formula  space group  functional  result  lab value
monoclinic CoFe2Se4  P2/c  DFT-r2SCAN  density 4.84 g/cm³; cohesive energy 3.78 eV/atom; states at Fermi level 0.152 per eV per atom  -
tetragonal Ir2MgO6  P42/mnm  DFT-r2SCAN  density 8.84 g/cm³; energy above competing phases -52 meV/atom; cohesive energy 5.02 eV/atom; states at Fermi level 0.22 per eV per atom  -
tetragonal Eu2H2N2Ru  I4/mmm  DFT-r2SCAN  density 8.66 g/cm³; energy above competing phases -18 meV/atom; cohesive energy 4.33 eV/atom; states at Fermi level 0.70 per eV per atom  -
rhombohedral O6RaSr2Te  R3m  DFT-r2SCAN  density 6.52 g/cm³; energy above competing phases 58 meV/atom; cohesive energy 4.91 eV/atom  -
ilmenite-type sodium manganese trichloride  -  r2SCAN+U  density 2.62 g/cm³; energy above competing phases 5 meV/atom  density 2.62 g/cm³ (ilmenite type, 293 K, immersion in toluene)
Na4TiO4  P-1  DFT-PBE  density 2.59 g/cm³; energy above competing phases -60 meV/atom; cohesive energy 4.58 eV/atom  -
gamma-iron(II) orthosilicate  Fd-3m  r2SCAN+U  density 4.82 g/cm³; energy above competing phases 15 meV/atom  density 4.85 g/cm³ (spinel)
tetragonal Ag5O4PSe  P4/nmm  DFT-r2SCAN  density 6.88 g/cm³; energy above competing phases -40 meV/atom; cohesive energy 3.85 eV/atom  -
trigonal ClN2Ta3Ti  P-3m1  DFT-PBE  density 10.51 g/cm³; energy above competing phases 88 meV/atom; cohesive energy 7.05 eV/atom; states at Fermi level 0.34 per eV per atom  -
Ta2VB2  P4/mbm  DFT-PBE  density 12.27 g/cm³; energy above competing phases -57 meV/atom; cohesive energy 7.58 eV/atom; states at Fermi level 0.31 per eV per atom  -
monoclinic MnSe2Tl  C2/m  DFT-r2SCAN  density 6.14 g/cm³; cohesive energy 3.17 eV/atom  -
rhombohedral Li5N7Zr4  R3m  DFT-r2SCAN  density 4.69 g/cm³; states at Fermi level 0.09 per eV per atom  -